Formula; Symmetry; Theory; Result
RbBa4Sb3O; I4/mcm; r2SCAN+rVV10; "closest Ba–O contact distance 2.54 Å; nearest-neighbour Sb–Sb distance 2.88 Å; closest Ba–Sb contact distance 3.54 Å; closest Rb–Sb contact distance 3.61 Å"
Ba2ZnSi; P21/m; DFT (r2SCAN); "closest Zn–Si contact distance 2.62 Å; closest Ba–Zn contact distance 3.40 Å"
PtPdMg2; No. 65; DFT (r2SCAN); "closest Mg–Pd contact distance 2.73 Å; closest Mg–Pt contact distance 2.73 Å"
PuScTl2Se4; No. 10; r2SCAN+rVV10; "closest Sc–Se contact distance 2.74 Å; closest Pu–Se contact distance 2.89 Å; closest Tl–Se contact distance 3.22 Å"
GaNi6Mg5; No. 71; DFT (r2SCAN); "closest Ni–Ga contact distance 2.48 Å; closest Mg–Ni contact distance 2.56 Å"
Ta4Mn2Zn3O16; No. 1; r2SCAN+U; "closest Ta–O contact distance 1.87 Å; closest Zn–O contact distance 1.88 Å; closest Mn–O contact distance 1.91 Å"
C11H13FN2O5; No. 2; r2SCAN+rVV10; closest C–N contact distance 1.37 Å
HfAg3Te4; No. 215; r2SCAN+rVV10; "closest Ag–Te contact distance 2.76 Å; closest Hf–Te contact distance 2.79 Å"
NpMgS3; No. 11; DFT (r2SCAN); "closest Mg–S contact distance 2.55 Å; closest Np–S contact distance 2.75 Å"
Pt2Pd6W; No. 12; DFT (r2SCAN); "closest Pd–Pt contact distance 2.69 Å; closest W–Pd contact distance 2.72 Å; closest W–Pt contact distance 2.72 Å; nearest-neighbour Pd–Pd distance 2.73 Å"
RhPdCo2Se6; No. 146; DFT (r2SCAN); "closest Co–Se contact distance 2.38 Å; closest Rh–Se contact distance 2.46 Å; closest Pd–Se contact distance 2.52 Å"
AuCuNbTi; No. 99; DFT (r2SCAN); "closest Nb–Cu contact distance 2.69 Å; closest Cu–Au contact distance 2.71 Å; closest Ti–Au contact distance 2.73 Å"
TaCeRa2O6; No. 12; r2SCAN+U; "closest Ta–O contact distance 2.00 Å; closest Ce–O contact distance 2.36 Å; closest Ra–O contact distance 2.92 Å"
G-phase Ni16Sc6Ge7; -; DFT (r2SCAN); "closest Ni–Ge contact distance 2.36 Å; closest Sc–Ni contact distance 2.75 Å"
CaAsP; Cc; DFT (r2SCAN); "closest As–P contact distance 2.34 Å; closest Ca–P contact distance 2.98 Å"
Ga2FeHf6; No. 189; DFT (r2SCAN); "closest Hf–Fe contact distance 2.56 Å; closest Hf–Ga contact distance 2.90 Å"
Ga3Zn2Ba3; No. 12; DFT (r2SCAN); "closest Zn–Ga contact distance 2.55 Å; closest Ba–Zn contact distance 3.33 Å; closest Ba–Ga contact distance 3.46 Å"
Cr3Mg2O8; No. 2; r2SCAN+U; "closest Cr–O contact distance 1.78 Å; closest Mg–O contact distance 2.00 Å"
MgSn2; I41/amd; DFT (r2SCAN); closest Mg–Sn contact distance 3.13 Å
AlGaFe; No. 107; DFT (r2SCAN); "closest Fe–Al contact distance 2.53 Å; closest Fe–Ga contact distance 2.53 Å"
Ni2Si; No. 129; DFT (r2SCAN); closest Ni–Si contact distance 2.21 Å
Sn2InMg2; No. 65; DFT (r2SCAN); "closest Mg–In contact distance 3.05 Å; closest Mg–Sn contact distance 3.10 Å"
Na2SrCdAs2; Pmc21; r2SCAN+rVV10; "closest Cd–As contact distance 2.72 Å; closest Na–As contact distance 2.89 Å; closest Sr–As contact distance 3.08 Å"
Zn4Ca3; No. 63; DFT (r2SCAN); "nearest-neighbour Zn–Zn distance 2.58 Å; closest Ca–Zn contact distance 3.07 Å"